Simulation summary

compound  system  method  remark  rate coefficient for ionization by electron impact (Maxwell–Boltzmann distribution, k_BT_e = 2 eV) [m³/s]  rate coefficient for ionization by electron impact (Maxwell–Boltzmann distribution, k_BT_e = 3 eV) [m³/s]  rate coefficient for ionization by electron impact (Maxwell–Boltzmann distribution, k_BT_e = 5 eV) [m³/s]  rate coefficient for ionization by electron impact (Maxwell–Boltzmann distribution, k_BT_e = 10 eV) [m³/s]
gaseous Cr(OAc)3  name: tris(acetato)chromium  binary-encounter-Bethe (BEB) theory on Hartree-Fock orbitals with an ωB97M-V threshold  not checked against measurements  1.4e-16  1.7e-15  1.6e-14  1.1e-13